1. m-phase HfO₂ (P21/c) containing gadolinium at 12.5% and niobium at 12.5% of all cations, zero stress, one Hf₂₄Gd₄Nb₄O₆₄ special quasirandom structure (SQS): DFT-PBEsol (remark: not checked against measurements) minimum pseudocubic lattice parameter 5.123 Å, intermediate-length cell edge in the pseudocubic setting 5.213 Å, longest pseudocubic lattice parameter 5.290 Å
2. reaction Ir(CH2CHCH2)3(g) + 3/2 chd(g) → Ir(s) + 3/2 C6H6(g) + 3 CH3CHCH2(g), chd: 1,3-cyclohexadiene: CCSD(T) with measured sublimation enthalpies ΔH_298K for the reaction -2.12 eV
3. reaction ReOCl(g) → ReCl(g) + O(g): ωB97M-V//ωB97X-D3(BJ) (remark: not checked against measurements; a ground state's spin is unsure) BDE(0 K) 6.39 eV
4. the aqueous cleavage of the Si-Si bond of Si(SiH3)2F-SiH3 (a cluster model of silicon) by HF, 3 further explicit waters, etchant at 1 mol/L, associative path: r2SCAN-D4/SMD//B3LYP-D4 (remark: this method missed its lab check) G(reactant complex) − G(separated reactants) at 25 °C 29.7 kJ/mol, free energy of the adduct intermediate relative to the isolated reactants at 25 °C 33.3 kJ/mol, Gibbs energy ΔG of the post-reactive complex relative to the reactants at infinite separation (25 °C) -58.0 kJ/mol
5. non-crystalline SiO₂ with 4.1 surface OH groups per square nanometer, reaction O-H* + Mo(NMe2)4 → O-Mo(NMe2)3* + HNMe2 (Mo(NMe2)4 = tetrakis(dimethylamido)molybdenum), surface cell area 1.45 nm², p = 10 Pa: transition-state theory on optB88-vdW//r2SCAN+rVV10 (remark: r2SCAN+rVV10 missed its lab check on sticking probabilities; an upper limit; no saddle was found; one patch of a glass that a learned potential made; the slab has a lower form) log10 of the reaction probability per impingement at T = 250 °C 0.0
6. Ru(Me-amd)2(CO)2 adsorbed on Al-terminated RuAl(100), Me-amd: N,N'-dimethylacetamidinate: r2SCAN+rVV10//rev-vdW-DF2 (remark: the same calculation in rev-vdW-DF2 missed its lab check) adsorbate binding energy (negative = attractive) -2.23 eV, ΔE_form, energy zero set by solid Ru and CH₄, NH₃, H₂O and H₂ gases 12.69 eV
7. alpha-Al₂O₃ in R3̄c, #167, vacancy on the oxygen sublattice (V_O), total magnetic moment 1 μB for q = +1 and 0 μB for q = 0: DFT (r2SCAN) (remark: such values missed their lab check) Franck–Condon shift dFC in charge state +1, from the geometry of charge state 0 1.64 eV, Huang–Rhys factor on the q = +1 potential energy surface, starting from the q = 0 structure 26, effective vibrational energy ħΩ of the charge +1 state along the +1/0 configuration coordinate 55 meV, Franck–Condon shift dFC in charge state 0, from the geometry of charge state +1 1.58 eV, Huang–Rhys factor on the q = 0 potential energy surface, starting from the q = +1 structure 26, effective vibrational energy ħΩ of the charge 0 state along the +1/0 configuration coordinate 54 meV
8. anatase TiO2 with 1 Y for Ti and 1 Cl for O in 8 formula units, lowest arrangement found, stress-free, space group Cm, the ideal anatase cell's axes a ≤ b, single domain at 0 K and fixed strain: r2SCAN+rVV10 with PBEsol's Born charges and ε∞ (remark: this method missed its lab check; a very soft mode makes the permittivity uncertain along one axis; functionals disagree over twofold along one direction; functionals give different space groups; the cell is polar, so this may be a frozen ferroelectric's response) average static permittivity ⟨εs⟩ 92.7, static dielectric tensor component εaa 210, static dielectric constant along b 40.9, static εr along c 26.6
9. the gas-phase reaction ZnHF → Zn + HF: CCSD(T)//PBE0-D3(BJ) (remark: not checked against measurements) one-step enthalpy of the transition state relative to the reactants at 298 K 274.3 kJ/mol
10. hydroxylated m-ZrO₂(1̄11) with 4.5 bridging OH/nm², reaction butanal → butanal* (bound by its C and its O), surface cell area 1.33 nm², p = 10 Pa: transition-state theory on optB88-vdW//r2SCAN+rVV10 (remark: r2SCAN+rVV10 missed its lab check on sticking probabilities; includes a rearrangement of the surface; with estimated vibrations) log10 of the first-order rate constant for reaction of the adsorbed species, in s⁻¹, at 250 °C 10.9
11. polar o-HfO₂ co-doped with cation-site Ta (12.5%) and anion-site N (6.25%), zero stress, one Hf₂₈Ta₄O₆₀N₄ special quasirandom structure (SQS): DFT (LDA) (remark: not checked against measurements) tr(ε∞)/3 5.56
12. 4H-SiC in P6₃mc, #186, copper interstitial migration, path: the lowest for long-range travel, charge +1: DFT-PBEsol (remark: not checked against measurements) activation barrier for hopping 1.68 eV
13. Si3H8 adsorbed on Ni/Si-terminated NiSi(111): optB88-vdW//rev-vdW-DF2 (remark: the same calculation in rev-vdW-DF2 missed its lab check; some starts fell apart, so it may be short-lived) adsorbate binding energy (negative = attractive) -0.67 eV, formation energy relative to SiH₄(g) and H₂(g) -0.47 eV
14. LuPt in Pnma, r2SCAN structure, axes b < c < a: HSE06 + Boltzmann transport with a constant mean free path (remark: not checked against measurements) three-axis average of the transverse orbital MR at a field-mean free path product of 100 T nm 1.9 %, three-axis average of the transverse orbital MR at a field-mean free path product of 1000 T nm 48 %, longitudinal orbital MR ratio [ρ(B) − ρ(0)]/ρ(0) at Bℓ = 100 T nm, three-axis mean 1.1 %, longitudinal orbital MR ratio [ρ(B) − ρ(0)]/ρ(0) at Bℓ = 1000 T nm, three-axis mean 24 %
15. diamond-cubic Ge, iridium on a lattice site (Ir_Ge), total magnetic moment 0 μB for q = +1 and 1 μB for q = 0: DFT (r2SCAN) (remark: such energies were too low in their lab check) vertical emission energy for radiative electron capture at charge state +1 0.29 eV, E_abs for electron photoemission to the conduction band from q = 0 (vertical) 0.33 eV, photon energy of vertical emission on hole capture at charge 0, if radiative 0.12 eV, vertical hole photoionization energy of the defect in charge state +1 0.16 eV
16. wurtzite ZnO with Li on 8.33% of the cation sites and compensating vacancies on 4.17% of the O sites, zero pressure, one Zn₄₄Li₄O₄₆ SQS, single-domain state: r2SCAN+rVV10 (remark: not checked against measurements) 33 component of the piezoelectric stress tensor e 1.31 C/m2, 31 component of the piezoelectric stress tensor e -0.57 C/m2, 15 component of the piezoelectric stress tensor e -0.47 C/m2, e31,f -1.26 C/m2
17. the gas-phase dissociative ionization e⁻ + CF2ICF2I → CF2I⁺ + CF2I + 2 e⁻, parent molecule: tetrafluoro-1,2-diiodoethane: B2GP-PLYP-D3(BJ)//ωB97X-D3(BJ) (remark: this method's mean absolute error is over its lab check's limit) 0 K thermochemical limit for the reaction 11.64 eV
18. interstitial H near the interface of amorphous Al2O3 on amorphous SiO2, 1.5 Å into the amorphous SiO2 from interface 2, bonded to 1 O at charge +1, bonded to 1 Al at charge -1: hybrid DFT (HSE06) (remark: one site in one model; the H stays a proton, with its electrons on the stack's own atoms; this method missed its lab check) effective electron correlation energy, U_eff, of the defect in charge state 0 -2.59 eV
19. gaseous PdI2, name: palladium diiodide: CCSD(T)//ωB97X-D3(BJ) (remark: not checked against measurements) VIE 8.76 eV, adiabatic ionization potential with rearrangement of the cation 8.66 eV, adiabatic electron affinity EA_ad 3.77 eV
20. Mo(111) with adsorbed SiH₂Br: optB88-vdW//rev-vdW-DF2 (remark: the same calculation in rev-vdW-DF2 missed its lab check; some starts fell apart, so it may be short-lived) energy of formation from SiH₄(g), HBr(g) and H₂(g) -2.93 eV
21. beta-Si₃N₄, nitrogen self-interstitial (Nᵢ), total magnetization (μB): 0 for q = -1, 1 for q = -2, metastable minimum for q = -1: hybrid DFT (HSE06) (remark: one charge is never the lowest (negative U)) generalized coordinate change ΔQ, charge states -1/-2 2.19 amu^½ Å, maximum atomic displacement between charge states -1 and -2 0.33 Å
22. tetragonal (P42/nmc) ZrO₂ co-doped with Y on 3.12% and Ga on 3.12% of the cation sites, with compensating vacancies on 1.56% of the O sites, zero stress, one Zr₃₀YGaO₆₃ special quasirandom structure (SQS): DFT (LDA) (remark: not checked against measurements) tr(ε∞)/3 5.50
23. MgO in Fm3̄m, #225, PKA on the O sublattice, E_PKA = 67.5 eV, single run, coordination 6 Mg, 184-atom box, 0 K, recoil angle ≈3° to [111] and 53° to a PKA-to-neighbor bond vector, impact parameter b = 0.2 Å for Mg 3.6 Å ahead: HSE06 on r2SCAN geometries (remark: not checked against measurements) trajectory's peak potential energy above that of the defect-free crystal 47.81 eV
24. Sn₆Ru₄Y in I4̄2m, #121, DFT-r2SCAN optimised crystal structure: LAK + Boltzmann transport with a constant mean free path (remark: the same calculation in r2SCAN missed its lab check) Hall carrier density at 295 K from the absolute value of the average Hall coefficient 1.26 ×10²² cm⁻³, Hall mobility at 295 K divided by the mean free path in nm 1.24 cm²/(V s)